Calculated properties

compound & symmetry & functional & remark & magnetic moment per atom [μB/atom] \\
\hline
Sr$_2$P$_2$Se$_6$ & P2$_1$/c & r²SCAN+rVV10 & - & 0.00 \\
MnTi$_2$F$_9$ & Cc & r²SCAN+U & the magnetic order is undecided & 0.50 \\
SrGe2 & Pnma & r2SCAN meta-GGA & - & 0.00 \\
LaZn2 & Imma & r2SCAN meta-GGA & - & 0.00 \\
La2MoO6 & I41/acd & r2SCAN meta-GGA & - & 0.00 \\
TlLaS$_2$ & R$\bar{3}$m & r²SCAN+rVV10 & - & 0.00 \\
Zr2Sb3 & R-3 & r2SCAN meta-GGA & - & 0.00 \\
Fe5Al4Si & C2/m & r2SCAN meta-GGA & - & 0.00 \\
YCu$_2$O$_4$ & C2/c & r²SCAN+U & - & 0.00 \\
BaSbSe$_2$F & P4/nmm & optB86b-vdW & - & 0.00 \\
LaVN3 & P21/c & r2SCAN meta-GGA & - & 0.00 \\
RbTbO2 & R-3m & r²SCANh & 4f moments left out & 0.00 \\